First-principles data

m-ZrO₂, Ta_Zr–Oᵢ, charge 0, spin 1/2, about C1 symmetry, nucleus: Ta with 7 O at 1.94 to 2.31 Å, part of the defect, 3.73 Å from the atom with the most spin by HSE06 (remark: transition-metal guests' couplings missed their lab check; this charge is never the stable one; the PAW potential made test molecules' isotropic parts too large; the isotropic part lacks core polarization; in a test radical the isotropic part was over 25% off the all-electron value) → ¹⁸¹Ta isotropic hyperfine constant a -0.68 MHz
ZrHfO₄ (Pc, monoclinic), Ta_Hf center, polar orthorhombic phase, Hf and Zr in alternate (001) planes, charge -1, spin 1, about C1 symmetry, nucleus: Ta with 7 O at 2.11 to 2.30 Å, part of the defect and with the most spin by HSE06 (remark: transition-metal guests' couplings missed their lab check; much of the isotropic part may be the PAW potential's error; the PAW potential made test molecules' isotropic parts too large; the orbital term is left out, and may be large; the isotropic part lacks core polarization; in a test radical the isotropic part was over 25% off the all-electron value) → ¹⁸¹Ta isotropic hyperfine constant a -433 MHz
rutile SnO₂, Ga_Sn–Ta_Sn, charge +1, spin 1/2, about Cs symmetry, nucleus: Ta with 6 O at 1.90 to 2.06 Å, part of the defect, 4.83 Å from the atom with the most spin by DD-PBE0 on HSE06 geometries (remark: transition-metal guests' couplings missed their lab check; the PAW potential made test molecules' isotropic parts too large; the isotropic part lacks core polarization) → ¹⁸¹Ta isotropic hyperfine constant a -0.09 MHz